With TM, we obtain for Cu3 Pd2 Y2 (110) [No. 12] (film thickness 7.7 Å) (remark: doubtful: it includes the strain energy of another functional's geometry) a surface energy of 1.81 J m⁻².